DFT results

Task: estimate the HISS result for a near-interface V_O–N defect in the o-Hf0.5Zr0.5O2(100)/a-Al2O3 stack (in the amorphous Al2O3, 0.7 Å away from interface 1) (remark: one site in one model; a metastable level in HSE06; the defect moves or rebonds away from this site; includes a wider rearrangement of the stack; the same calculation in HSE06 missed its lab check).
Answer: transition level above valence band of orthorhombic Hf0.5Zr0.5O2 (+3/+2) 2.06 eV and transition level above valence band of orthorhombic Hf0.5Zr0.5O2 (+1/0) 3.43 eV

Task: estimate the r²SCAN result for a near-interface V_O–S defect in the o-Hf0.5Zr0.5O2(100)/a-SiO2 stack (0.7 Å deep in the o-phase Hf0.5Zr0.5O2, relative to interface 1) (remark: one site in one model; the same calculation in HSE06 missed its lab check).
Answer: transition level above valence band of orthorhombic Hf0.5Zr0.5O2 (+2/0) 1.68 eV